Mg2PdH2 (space group I4/mmm) | DFT-PBEsol | formation energy: -0.3 eV per atom
Os3Ge7 (space group Im-3m, #229) | DFT-r2SCAN | formation energy: 0.0 eV per atom
NaTlF4 (space group I41/amd) | DFT-r2SCAN | formation energy: -2.4 eV per atom
Mg2Ga (space group I41/amd, #141) | DFT-r2SCAN | formation energy: -0.1 eV per atom; vs observed: Mg2Ga (P-62c): formation enthalpy = -35.1 kJ/mol, or -0.12126 eV/atom (referred to solid Mg and solid Ga)
BAsO3 (space group Cc, #9) | DFT-r2SCAN | formation energy: -1.9 eV per atom
TbCrSe3 (space group Pnma) | DFT-r2SCAN | formation energy: -1.5 eV per atom
AcAlSi (space group P-6m2, #187) | DFT-PBE | formation energy: -0.6 eV per atom
Hf6Al7 (space group R-3m) | DFT-r2SCAN | formation energy: -0.5 eV per atom